[PBEsol] (0 1 0) monoclinic ordered Ga0.4Al0.6As surface [Cm], 8.0 Å slab: E_surf = 0.75 J m⁻²
[HSE06] (1 0 0) tetragonal Y2AuSi2 surface [P4/mbm], 6.8 Å slab (remark: doubtful: it includes the strain energy of another functional's geometry): E_surf = 1.32 J m⁻²
[PBEsol] (0 1 0) monoclinic Pb4SnS2Se3 surface [Cm], 8.5 Å slab: E_surf = 0.34 J m⁻²
[HSE06] (1 1 0) orthorhombic Ag7Al3 surface [Pmm2], 7.1 Å slab (remark: doubtful: it includes the strain energy of another functional's geometry): E_surf = 0.73 J m⁻²
[PBEsol+D3(BJ)] MgBe2P2 [P-3m1], (10-11) surface, 14.0 Å film (remark: doubtful: it includes the strain energy of another functional's geometry): E_surf = 1.06 J m⁻²
[PET-OMat-S (machine-learned potential)] La4Bi2AsN2 [C2/m], (010) surface, 8.3 Å film: E_surf = 0.64 J m⁻²
[HSEsol] (1 0 0) orthorhombic Pd2PtGe2 surface [Cmc2_1], 5.7 Å slab (remark: doubtful: it includes the strain energy of another functional's geometry): E_surf = 1.35 J m⁻²
[SOGGA] (1 0 0) monoclinic Sc5AsTe5 surface [C2/m], 18.1 Å slab (remark: doubtful: it includes the strain energy of another functional's geometry): E_surf = 1.09 J m⁻²
[HSE06] (1 0 1) tetragonal Ir2AuSi2 surface [I4/mmm], 10.4 Å slab (remark: doubtful: it includes the strain energy of another functional's geometry): E_surf = 2.12 J m⁻²
[HISS] YScN2 [I41/amd], (001) surface, 11.6 Å film (remark: doubtful: it includes the strain energy of another functional's geometry): E_surf = 1.22 J m⁻²
[r2SCAN] SnTiO3 [P21/m], (010) surface, 7.5 Å film: E_surf = 0.49 J m⁻²
[vdW-DF-cx] (11-20) rhombohedral AlBN2 surface [R3m], 4.3 Å slab (remark: doubtful: it includes the strain energy of another functional's geometry): E_surf = 2.26 J m⁻²